methylated a-SiO₂ representing SiOCH, with surface densities of 2.8 nm⁻² for Si-CH₃ and 1.4 nm⁻² for OH, reaction [C2H3O2]* + Ru(acac)3 → acac* + [C2H3O2]Ru(acac)2 (Ru(acac)3 = tris(acetylacetonato)ruthenium) at a full inhibitor layer of acetic acid (bound by AcOH + OH* → C2H3O2* + H2O; 0.7 per nm²), 1.45 nm² cell by rev-vdW-DF2//r²SCAN+rVV10 (remark: not checked against measurements; a higher saddle may lie on the way; an unconfirmed saddle; crowded by its periodic images; one patch of a glass that a learned potential made; the slab may have a lower form) → surface reaction barrier starting from the adsorbed state 2.46 eV